Calculated properties

## Hf1 N2 W1 [P-6m2, No. 187], -1.2% biaxial strain in the (0001) plane
SevenNet-0 (machine-learned potential) results
atomic volume: 10 Å³ per atom

## NbN [I41md]
DFT (PBE) results
remark: doubtful
total (electronic + ionic) dielectric constant: 27